DFT results

formula & case & method & remark & smallest-magnitude principal value of the ¹¹B hyperfine tensor [MHz] & middle ¹¹B hyperfine tensor eigenvalue (ordered by magnitude) [MHz] & ¹¹B hyperfine tensor eigenvalue of largest magnitude [MHz] & core polarisation term of the ¹¹B isotropic HFCC [MHz] \\
\hline
c-BN & nearest-neighbor C$_\text{N}$–O$_\text{N}$ pair, charge +1, spin 1/2, about C1 symmetry, nucleus: B with 3 N at 1.56 to 1.59 Å and 1 C at 1.57 Å, 1.57 Å from the atom with the most spin & hybrid DFT (HSE06) & in a test radical the isotropic part was over 25% off the all-electron value & -6.65 & -12.6 & -13.7 & 0.34 \\